First-principles data

Task: estimate the r2SCAN+rVV10 result for a randomly substituted solid solution of Mn0.15Mo0.85Te2 (space group No. 194).
Answer: average Mo–Te bond length 2.73 Å and average Mn–Te bond length 2.68 Å